perovskite CaTiO3 with 1 Pb for Ca in 8 formula units (stress-free) was studied in r²SCAN+rVV10 (remark: not checked against measurements; the perovskite cell's tilts and polarity may come from its cation order), where its energy relative to 0.875 perovskite CaTiO3 + 0.125 perovskite PbTiO3 equals 53.0 meV per formula unit.